{"compound": "lead lanthanum bismuth oxide Pb₂LaBiO₆", "space_group": "C2/m", "system": "on the lattice of Ba2LaBiO6", "method": "PBEsol", "elastic Debye temperature [K]": 237.4}